Simulation summary

[r2SCAN+rVV10] Sr4Ca5 [#164]: density = 2.10 g/cm³, energy above competing phases = 21 meV/atom, cohesive energy = 2.08 eV/atom, states at Fermi level = 0.74 per eV per atom
[DFT (PBE)] YSc3O6 [#15]: density = 3.81 g/cm³, energy above competing phases = 115 meV/atom, cohesive energy = 6.97 eV/atom
[r2SCAN+U] Ca2MnOsO6 [#14]: density = 6.15 g/cm³, energy above competing phases = -35 meV/atom
[r2SCAN meta-GGA] HgTe [#220]: density = 7.94 g/cm³, energy above competing phases = 94 meV/atom, cohesive energy = 1.47 eV/atom, states at Fermi level = 0.01 per eV per atom; vs experiment: HgTe (F-43m): cohesive energy = 1.6 eV per atom (298 K); HgTe (zincblende, F-43m): density = 8.076 g/cm³ (300 K)
[r2SCAN meta-GGA] Li4MgO3 [#20]: density = 2.28 g/cm³, cohesive energy = 4.21 eV/atom
[r2SCAN+rVV10] LiMg2InTe4 [Pmn21]: density = 4.26 g/cm³, energy above competing phases = 5 meV/atom, cohesive energy = 3.12 eV/atom
[r2SCAN meta-GGA] HfNi3Rh3B3 [P63mc]: density = 10.40 g/cm³, cohesive energy = 6.01 eV/atom, states at Fermi level = 0.535 per eV per atom
[r2SCAN+rVV10] K2CaSn [#225]: density = 2.70 g/cm³, energy above competing phases = 362 meV/atom, cohesive energy = 1.91 eV/atom, states at Fermi level = 0.04 per eV per atom
[DFT (PBEsol)] ScVH6 [#123]: density = 3.79 g/cm³, states at Fermi level = 0.38 per eV per atom
[DFT (PBE)] TaWSi [Pnma]: density = 13.92 g/cm³, energy above competing phases = 36 meV/atom, cohesive energy = 7.39 eV/atom, states at Fermi level = 0.62 per eV per atom
[r2SCAN+U] Cs2FeScO4 [#5]: density = 4.56 g/cm³, energy above competing phases = 9 meV/atom
[r2SCAN meta-GGA] K3HoS3 [C2/m]: density = 2.72 g/cm³, energy above competing phases = 101 meV/atom